{"formula": "monoclinic HfO2", "sg": "P21/c", "case": "Se on O's site, on the O site with 3 Hf neighbours at a mean 2.08 Å, net spin 0 μB at charge 0 and 1 μB at charge -1", "xc": "HISS", "remark": "such barriers missed their lab check, and real ones can be far lower", "classical barrier for electron capture at charge state 0 (configuration-coordinate diagram) [eV]": 0.08}
{"formula": "4H-silicon carbide", "case": "Pt_Si center, at the h site of Si, total magnetic moment 1 μ_B for q = +1 and 2 μ_B for q = 0", "xc": "DD-r²SCAN", "remark": "the spin is unsure; from an extrapolated curve; such barriers missed their lab check, and real ones can be far lower", "classical hole trapping barrier from configuration-coordinate potential energy curves, defect charge 0 before capture [eV]": 0.91}